Calculated properties

| crystal | symmetry | functional | mean phonon frequency (Cd) [cm-1] | mean phonon frequency (Be) [cm-1] | mean phonon frequency (Si) [cm-1] | mean phonon frequency (O) [cm-1] | mean phonon frequency (Se) [cm-1] |
|---|---|---|---|---|---|---|---|
| Cd4Be3Si3O12Se | P-43n | r²SCAN | 121 | 666 | 593 | 511 | 156 |